crystal & symmetry & theory & computed bandgap energy [eV] \\
\hline
orthorhombic IK$_{3}$Se & Pnma & hybrid DFT (HSE06) & 2.66 \\
monoclinic CdCu$_{2}$S$_{3}$SeSn & Cm & hybrid DFT (HSE06) & 0.97 \\
tetragonal Cu$_{16}$N$_{32}$P$_{15}$Ta & I$\bar{4}$ & r2SCANh & 2.74 \\
Sr2GaTaO6 & I4/m & hybrid DFT (HSE06) & 5.72 \\
CaSb2F8 & C2/m & r2SCAN+rVV10 & 4.97 \\
trigonal Cu$_{2}$Hf$_{3}$Ir & P$\bar{3}$m1 & DFT (r2SCAN) & 0.00 \\
cubic F$_{6}$K$_{2}$MgZn & Fm$\bar{3}$m & DD-r2SCANH with spin-orbit coupling & 12.27 \\
orthorhombic Bi$_{3}$O$_{7}$Ru & C222$_{1}$ & hybrid DFT (HSE06) & 1.07 \\
monoclinic Ge$_{2}$STe & P2$_{1}$/m & G0W0 with spin-orbit coupling & 0.93 \\
tetragonal SiTe$_{4}$Zn$_{2}$ & I$\bar{4}$ & DD-r2SCANH with spin-orbit coupling & 1.49 \\
triclinic S$_{5}$SbSe & P1 & hybrid DFT (HSE06) & 2.38 \\
hexagonal Se$_{36}$W$_{17}$Zr & P$\bar{6}$m2 & hybrid DFT (HSE06) & 0.00 \\